Computed values

DFT (r2SCAN) gives KLa2Sc2Ru2As2O5 (105) (I4/mmm, no. 139) an electron work function of 2.3 eV.
DFT (r2SCAN) gives the (10-1) surface of AlMo3O8 (P-1) an electron work function of 4.5 eV.
r2SCAN+rVV10 predicts that PdPt2Te3 (21-30) (P6_3/mmc, no. 194) has an electron work function of 4.8 eV.
DFT (r2SCAN) predicts that the (11-20) surface of Ni5Be4Si2 (P-3m1) (no spin) has an electron work function of 5.1 eV.
r2SCAN+rVV10 gives the (221) surface of Sc2CoNi (Fm-3m) an electron work function of 3.5 eV.
DFT (r2SCAN) predicts that RhIrO4 (102) (P-42_1m, no. 113) has an electron work function of 5.5 eV.
DFT (r2SCAN) predicts that TaPdPt2 (101) (Pmmn, no. 59) has an electron work function of 5.1 eV.
DFT (r2SCAN) gives Y2ZrBeB5 (11-26) (P-6m2, no. 187) an electron work function of 3.4 eV.
DFT (r2SCAN) gives the (112) surface of MgAgAl (Cmcm) an electron work function of 3.9 eV.
r2SCAN+rVV10 predicts that MoTc (21-32) (P-3m1, no. 164) has an electron work function of 4.4 eV.
DFT (r2SCAN) gives tungsten monophosphide (10-11) (P6_3/mmc, no. 194) an electron work function of 4.3 eV.
r2SCAN+rVV10 predicts that the (010) surface of Pa3C (Immm) has an electron work function of 3.3 eV.
DFT (r2SCAN) gives Ru4AlSi3 (001) (P4/mmm, no. 123) an electron work function of 4.8 eV.
DFT (r2SCAN) gives Li4La3Pt4 (015) (Immm, no. 71) an electron work function of 2.9 eV.
DFT (r2SCAN) predicts that V5Ga2C3 (01-12) (R-3m, no. 166) has an electron work function of 4.3 eV.
DFT (r2SCAN) gives MgAu2O4 (211) (I4_1/a, no. 88) an electron work function of 6.4 eV.